## rhombohedral Rb3(B12H12)Br [#166]
r2SCAN meta-GGA results
E above hull: 0.0 meV atom⁻¹
crystal binding energy relative to isolated atoms: 4.31 eV per atom
mass density: 2.33 g cm⁻³

## cubic ordered Ga0.75Al0.25N [#215]
r2SCAN meta-GGA results
bulk-to-shear modulus ratio: 1.72
longitudinal sound velocity: 8.08 km s⁻¹
shear-wave speed cs: 4.63 km s⁻¹
mean sound velocity vm: 5.14 km s⁻¹
ΘD: 685 K
lower limit of lattice thermal conductivity: 1.9 W m-1 K-1